| compound | symmetry | functional | incompressibility [GPa] |
|---|---|---|---|
| orthorhombic Mo2IrPt | Pmm2 | r²SCAN | 316 |